- Ag2HgGeSe4 (I-42m): Boltzmann equation in the hybrid HSE06 mean width of the phonons, as a share of their frequency, at 300 K by the Boltzmann equation in HSE06 8.24 %
- Y2Ir3Si (R-3m): linear response in r2SCAN electron-phonon coupling λ 0.62
- MnFe5Al6 (Cmmm), (010) surface: DFT (r2SCAN) surface energy 1.94 J/m2
- TmPd2Si (Pnma): DFT (r2SCAN) shear modulus 55 GPa, Young's modulus 147 GPa